DFT (r2SCAN) gives a neutral vacant oxygen site in Ta₂Al₂Cu₃LaO₁₂ (space group Pn3̄, no. 201) (O-rich) a defect formation enthalpy ΔHf of 4.72 eV.